Simulation summary

According to r²SCAN, a neutral palladium-on-nickel antisite defect (6-fold site) in PdNi5Se8 (I-4m2, #119) (supercell of 28 atoms) has a N(E) within ~0.4 eV of EF of 0.564 states/eV per atom.

According to HSE, the (0 1 0) face of GaAlAsSb (Pmc2_1, #26) (14.4 Å thick) has an ionization potential of 5.0 eV.

According to SevenNet-l3i5 (machine-learned potential), the (110) surface of Ti2V2GaS8 (Imm2) (14.5 Å film) has a surface formation energy of 0.2 J m⁻².

According to r²SCAN, tantalum-site antimony in L12 TaCo3 (Pm-3m, #221) (1/8 substitution) has a N(E) within ~0.4 eV of EF of 0.843 states/eV per atom.

At the r²SCAN level, VPdNi4 (F-43m) shows a unit cell dimension a of 6.530 Å, a density of 9.355 g/cm³, an average distance from each atom to its closest neighbor of 2.439 Å and an average distance from Pd to its 16 nearest neighbors of 2.737 Å.

According to HSE, Cl substituting for Te in PtPdTe2Se2 (P21/c) (1 in 8) has a theoretical energy of the lowest unoccupied state relative to the highest occupied state of 0.000 eV.

At the HSE level, lanthanum-site cadmium in rhombohedral perovskite lanthanum gallate (1/8 substitution) (remark: doubtful) shows a total spin magnetic moment of the cell of 1 Bohr magnetons.

At the HSE level, UBC (uranium borocarbide) (Cmcm, #63) shows a theoretical band gap of 0.0 eV.